DFT results

Task: estimate the rev-vdW-DF2//r²SCAN+rVV10 result for the reaction C6H13S* + H2 → HexSH + H* at a full inhibitor layer of hexanethiol (bound by HexSH → C6H13S* + ½ H2; 5.7 per nm²) on bare (0001) face of ruthenium (lateral cell area: 1.57 nm²) (remark: r2SCAN+rVV10 missed its lab check on layers' densities and losses).
Answer: reaction energy before product desorption, relative to the separated reactants 0.85 eV, ΔE_r for non-interacting reactants going to non-interacting products 2.04 eV, overall reaction energy, separated reactants to separated products (annealed surface) 1.91 eV and product desorption energy 1.19 eV

Task: estimate the r²SCAN+rVV10 result for the reaction MoCl5 → MoCl4* + Cl* at a full inhibitor layer of diethyl disulfide (bound by Et2S2 → 2 C2H5S*; 2.6 per nm²) on bare (110) face of molybdenum (lateral cell area: 1.54 nm²) (remark: not checked against measurements; the inhibitors move aside, over an unknown barrier).
Answer: reaction energy before product desorption, relative to the separated reactants -4.88 eV